With LAK with a full core hole on r2SCAN geometries, we obtain for an O atom (neighbours Zn at 1.96 Å (which has 4 O), Zn at 2.14 Å (4 O), In at 2.14 Å (6 O), In at 2.21 Å (3 O); 2.95 Å from the defect) at an O vacancy (charge 0; the missing O was bonded to 2 In and 1 Zn; nearest metals In at 1.6 Å, In at 1.9 Å, Zn at 3.4 Å, Zn at 3.4 Å and Zn at 3.5 Å) in InGaZnO4 in a low-density amorphous state at 5.53 g/cm³ (remark: such values missed their lab check; a learned potential made the glass) an O K-edge onset energy relative to that of the same atom in the defect-free cell of 0.01 eV and a shift of the intensity-weighted mean energy of the O K-edge absorption vs. the same atom with the defect absent of -0.28 eV.
Calculations on an O atom (neighbours Zn at 1.89 Å (which has 2 O), Zn at 1.92 Å (4 O), Zn at 1.95 Å (4 O); 2.8 Å from the defect) at an O vacancy (charge 0; the missing O was bonded to 4 Zn; nearest metals Zn at 1.4 Å, Zn at 1.4 Å, Zn at 1.7 Å, Zn at 3.1 Å and Zn at 3.4 Å) in amorphous gallium-zinc oxide (1:2 Ga:Zn) with LAK with a full core hole on r2SCAN geometries (remark: such values missed their lab check; a learned potential made the glass) yield an O K-edge onset energy relative to that of the same atom in the defect-free cell of -0.47 eV and a shift of the intensity-weighted mean energy of the O K-edge absorption vs. the same atom with the defect absent of -0.22 eV.
With r2SCAN with half a core hole, we obtain for the O atom (of those within 4 Å) whose 1s level changes most at an O vacancy (charge 0) in amorphous In-Ga-Zn oxide (In:Ga:Zn = 2:3:1) (remark: such values missed their lab check; a learned potential made the glass; some sites may ionize in a larger cell; some sites include a lasting rearrangement of the glass) a site-averaged O K-edge onset shift ΔE_onset for O bonded to 3 In and 1 Zn (3 sites, relative to the same atom in the defect-free cell) of -0.56 eV, a site-averaged O K-edge onset shift ΔE_onset for O bonded to 1 In and 2 Ga (5 sites, relative to the same atom in the defect-free cell) of -0.58 eV, a mean change in the O K-edge absorption threshold of each atom on introducing the defect, over the 4 O atoms bonded to 1 In, 1 Ga and 1 Zn of -0.23 eV, a shift of the intensity-weighted mean energy of the oxygen K-edge absorption from the same atom's defect-free value, averaged across 32 sites of -0.12 eV, a first-moment (centroid) shift ΔE of the O K-edge absorption versus the same atom in the defect-free host, lowest of 32 sites of -0.95 eV and an O K-edge XAS center-of-mass shift relative to the same atom with no defect (top of the range over 32 sites) of 0.41 eV.
Calculations on an O atom (of a hydroxyl; neighbours Ga at 1.95 Å (which has 5 O), In at 2.16 Å (5 O); H at 0.975 Å; 0.98 Å from the defect) at interstitial H (charge +1; as a hydroxyl; nearest metals Ga at 2.4 Å, Ga at 2.4 Å, In at 2.8 Å, In at 2.9 Å and Ga at 3.0 Å) in amorphous In-Ga oxide (In:Ga = 1:1) with r2SCAN with a full core hole (remark: such values missed their lab check; a learned potential made the glass; includes a lasting rearrangement of the glass) yield an O K-edge onset energy relative to that of the same atom in the defect-free cell of 1.46 eV and a shift of the intensity-weighted mean energy of the O K-edge absorption vs. the same atom with the defect absent of 0.91 eV.
With LAK with a full core hole on r2SCAN geometries, we obtain for an O atom (neighbours Ga at 1.87 Å (which has 4 O), Ga at 1.88 Å (4 O), In at 2.15 Å (5 O); 1.97 Å from the defect) at an O vacancy (charge 0; the missing O was bonded to 3 In and 1 Ga; nearest metals In at 1.7 Å, In at 2.0 Å, Ga at 2.2 Å, In at 2.7 Å and Ga at 3.3 Å) in amorphous In-Ga oxide (In:Ga = 2:1) (remark: such values missed their lab check; a learned potential made the glass; includes a lasting rearrangement of the glass) an O K-edge onset energy relative to that of the same atom in the defect-free cell of 0.43 eV and a shift of the intensity-weighted mean energy of the O K-edge absorption vs. the same atom with the defect absent of 0.05 eV.
With LAK with a full core hole on r2SCAN geometries, we obtain for an O atom (neighbours Ga at 1.88 Å (which has 4 O), Zn at 1.97 Å (4 O), In at 2.05 Å (5 O); 2.72 Å from the defect) at an O vacancy (charge 0; the missing O was bonded to 1 In and 2 Ga; nearest metals Ga at 1.5 Å, In at 1.9 Å, Ga at 2.2 Å, Ga at 3.4 Å and Ga at 3.5 Å) in amorphous multicomponent oxide with In, Ga and Zn cations in a mole ratio of 3:2:1 (remark: such values missed their lab check; a learned potential made the glass) an O K-edge onset energy relative to that of the same atom in the defect-free cell of -0.02 eV and a shift of the intensity-weighted mean energy of the O K-edge absorption vs. the same atom with the defect absent of -0.15 eV.
With r2SCAN with half a core hole, we obtain for an O atom (of a hydroxyl; neighbours Ga at 1.90 Å (which has 4 O), Zn at 2.07 Å (5 O); H at 0.978 Å; 0.98 Å from the defect) at interstitial H (charge +1; as a hydroxyl; nearest metals Ga at 2.4 Å, Zn at 2.6 Å, Zn at 2.8 Å, Ga at 2.8 Å and In at 3.0 Å) in amorphous multicomponent oxide with In, Ga and Zn cations in a mole ratio of 1:1:2 (remark: such values missed their lab check; a learned potential made the glass) an O K-edge onset energy relative to that of the same atom in the defect-free cell of 2.36 eV and a shift of the intensity-weighted mean energy of the O K-edge absorption vs. the same atom with the defect absent of 1.26 eV.